First-principles data

BLYP gives Co$_3$Ge$_2$S$_2$ (R$\bar{3}$m, No. 166) a theoretical bandgap energy of 0.00 eV.